First-principles data

Zr3WN6 (Iba2) was studied in r²SCAN+rVV10, where its pressure coefficient of the mean refractive index equals 16.38 10⁻³ per GPa, its highest photoelastic stress coefficient equals 15 per TPa, its maximum acousto-optic figure of merit M2 for longitudinal waves equals 32.65 10⁻¹⁵ s³/kg and its max. Brillouin FOM (n⁷p²/ρv) equals 4050 10⁻⁹ m² s/kg. Ba2BiNbO6 (C2/m) was studied in r²SCAN+rVV10, where its pressure coefficient of the mean refractive index equals 0.76 10⁻³ per GPa, its highest photoelastic stress coefficient equals 13.36 per TPa, its maximum acousto-optic figure of merit M2 for longitudinal waves equals 0.81 10⁻¹⁵ s³/kg and its max. Brillouin FOM (n⁷p²/ρv) equals 56.0 10⁻⁹ m² s/kg. Within r²SCAN+rVV10, HfO2 (Pbcn) is found to have a pressure coefficient of the mean refractive index of 0.87 10⁻³ per GPa, a highest photoelastic stress coefficient of 10.93 per TPa, a maximum acousto-optic figure of merit M2 for longitudinal waves of 1.15 10⁻¹⁵ s³/kg and a max. Brillouin FOM (n⁷p²/ρv) of 42.5 10⁻⁹ m² s/kg. Within r²SCAN+rVV10, ZnInAsTe (I2_12_12_1) is found to have a pressure coefficient of the mean refractive index of -22.49 10⁻³ per GPa, a highest photoelastic stress coefficient of 23.02 per TPa, a maximum acousto-optic figure of merit M2 for longitudinal waves of 41.70 10⁻¹⁵ s³/kg and a max. Brillouin FOM (n⁷p²/ρv) of 796.5 10⁻⁹ m² s/kg. Within r²SCAN+rVV10, Mg2GaSbN4 (Pc) is found to have a pressure coefficient of the mean refractive index of -4.20 10⁻³ per GPa, a highest photoelastic stress coefficient of 4.10 per TPa, a maximum acousto-optic figure of merit M2 for longitudinal waves of 2.64 10⁻¹⁵ s³/kg and a max. Brillouin FOM (n⁷p²/ρv) of 71.8 10⁻⁹ m² s/kg. Within r2SCAN, α-Zn2V2O7 is found to have a pressure coefficient of the mean refractive index of 17.30 10⁻³ per GPa, a highest photoelastic stress coefficient of 12.54 per TPa, a maximum acousto-optic figure of merit M2 for longitudinal waves of 25.26 10⁻¹⁵ s³/kg and a max. Brillouin FOM (n⁷p²/ρv) of 698.4 10⁻⁹ m² s/kg. Within r2SCAN, orthorhombic LaGaO3 (Pnma) is found to have a pressure coefficient of the mean refractive index of -0.55 10⁻³ per GPa, a highest photoelastic stress coefficient of 3.78 per TPa, a maximum acousto-optic figure of merit M2 for longitudinal waves of 0.61 10⁻¹⁵ s³/kg and a max. Brillouin FOM (n⁷p²/ρv) of 7.9 10⁻⁹ m² s/kg. Within r²SCAN+rVV10, cubic perovskite BaZrO3 is found to have a pressure coefficient of the mean refractive index of 0.21 10⁻³ per GPa, a highest photoelastic stress coefficient of 3.65 per TPa, a maximum acousto-optic figure of merit M2 for longitudinal waves of 0.31 10⁻¹⁵ s³/kg and a max. Brillouin FOM (n⁷p²/ρv) of 31.9 10⁻⁹ m² s/kg. Cu2Al2Se3S (C2) was studied in r²SCAN+rVV10, where its pressure coefficient of the mean refractive index equals 0.46 10⁻³ per GPa, its highest photoelastic stress coefficient equals 27.11 per TPa, its maximum acousto-optic figure of merit M2 for longitudinal waves equals 4.90 10⁻¹⁵ s³/kg and its max. Brillouin FOM (n⁷p²/ρv) equals 136.6 10⁻⁹ m² s/kg. Within r²SCAN+rVV10, DyAlCO (R-3m) is found to have a pressure coefficient of the mean refractive index of 1.85 10⁻³ per GPa, a highest photoelastic stress coefficient of 7.50 per TPa, a maximum acousto-optic figure of merit M2 for longitudinal waves of 2.34 10⁻¹⁵ s³/kg and a max. Brillouin FOM (n⁷p²/ρv) of 455 10⁻⁹ m² s/kg. Within r²SCAN+rVV10, Ga2Si2O7 (C2/c) is found to have a pressure coefficient of the mean refractive index of 1.92 10⁻³ per GPa, a highest photoelastic stress coefficient of 4.33 per TPa, a maximum acousto-optic figure of merit M2 for longitudinal waves of 1.29 10⁻¹⁵ s³/kg and a max. Brillouin FOM (n⁷p²/ρv) of 33.0 10⁻⁹ m² s/kg. beta-NaFeO2-type ZnGeN2 was studied in r²SCAN+rVV10, where its pressure coefficient of the mean refractive index equals -4.05 10⁻³ per GPa, its highest photoelastic stress coefficient equals 5.30 per TPa, its maximum acousto-optic figure of merit M2 for longitudinal waves equals 4.28 10⁻¹⁵ s³/kg and its max. Brillouin FOM (n⁷p²/ρv) equals 73.9 10⁻⁹ m² s/kg. Within r²SCAN+rVV10, Mg3TeSe2 (Cmc2_1) is found to have a pressure coefficient of the mean refractive index of 2.44 10⁻³ per GPa, a highest photoelastic stress coefficient of 10.14 per TPa, a maximum acousto-optic figure of merit M2 for longitudinal waves of 0.70 10⁻¹⁵ s³/kg and a max. Brillouin FOM (n⁷p²/ρv) of 30.4 10⁻⁹ m² s/kg. NaInSi2O6 pyroxene was studied in r²SCAN+rVV10, where its pressure coefficient of the mean refractive index equals 1.14 10⁻³ per GPa, its highest photoelastic stress coefficient equals 4.70 per TPa, its maximum acousto-optic figure of merit M2 for longitudinal waves equals 0.45 10⁻¹⁵ s³/kg and its max. Brillouin FOM (n⁷p²/ρv) equals 28.7 10⁻⁹ m² s/kg. Within r²SCAN+rVV10, In2MoO6 (P321) is found to have a pressure coefficient of the mean refractive index of -1.11 10⁻³ per GPa, a highest photoelastic stress coefficient of 6.51 per TPa, a maximum acousto-optic figure of merit M2 for longitudinal waves of 1.79 10⁻¹⁵ s³/kg and a max. Brillouin FOM (n⁷p²/ρv) of 39.0 10⁻⁹ m² s/kg. wittichenite BiCu3S3 was studied in r2SCAN, where its pressure coefficient of the mean refractive index equals 72.80 10⁻³ per GPa, its maximum acousto-optic figure of merit M2 for longitudinal waves equals 1069.04 10⁻¹⁵ s³/kg and its max. Brillouin FOM (n⁷p²/ρv) equals 6540.6 10⁻⁹ m² s/kg. Within r²SCAN+rVV10, Hf2ZrN4 (Pnma) is found to have a pressure coefficient of the mean refractive index of 1.20 10⁻³ per GPa, a highest photoelastic stress coefficient of 6.62 per TPa, a maximum acousto-optic figure of merit M2 for longitudinal waves of 3.69 10⁻¹⁵ s³/kg and a max. Brillouin FOM (n⁷p²/ρv) of 527 10⁻⁹ m² s/kg. Ga4SnSb2Te (I-4) was studied in r²SCAN+rVV10, where its pressure coefficient of the mean refractive index equals -74.05 10⁻³ per GPa, its highest photoelastic stress coefficient equals 25.64 per TPa, its maximum acousto-optic figure of merit M2 for longitudinal waves equals 304.02 10⁻¹⁵ s³/kg and its max. Brillouin FOM (n⁷p²/ρv) equals 17019 10⁻⁹ m² s/kg. calcio-olivine (Ca2SiO4) was studied in r²SCAN+rVV10, where its pressure coefficient of the mean refractive index equals 2.23 10⁻³ per GPa, its highest photoelastic stress coefficient equals 3.28 per TPa, its maximum acousto-optic figure of merit M2 for longitudinal waves equals 0.50 10⁻¹⁵ s³/kg and its max. Brillouin FOM (n⁷p²/ρv) equals 40.1 10⁻⁹ m² s/kg. Cu2MgSiS4 (I-42m) was studied in r²SCAN+rVV10, where its pressure coefficient of the mean refractive index equals 3.32 10⁻³ per GPa, its highest photoelastic stress coefficient equals 27.2 per TPa, its maximum acousto-optic figure of merit M2 for longitudinal waves equals 2.84 10⁻¹⁵ s³/kg and its max. Brillouin FOM (n⁷p²/ρv) equals 281.8 10⁻⁹ m² s/kg. CaTa4O11 (P6322) was studied in r²SCAN+rVV10, where its pressure coefficient of the mean refractive index equals -0.36 10⁻³ per GPa, its highest photoelastic stress coefficient equals 22.82 per TPa, its maximum acousto-optic figure of merit M2 for longitudinal waves equals 2.48 10⁻¹⁵ s³/kg and its max. Brillouin FOM (n⁷p²/ρv) equals 176 10⁻⁹ m² s/kg.